{"formula": "triclinic GaMg8Sb7F40", "sg": "P1, #1", "xc": "DFT (r2SCAN)", "net magnetic moment μ [μ_B/atom]": 0.00}
{"formula": "orthorhombic CBTSe (BaCu2SnSe4)", "sg": "Ama2, #40", "xc": "DFT-PBEsol", "net magnetic moment μ [μ_B/atom]": 0.00}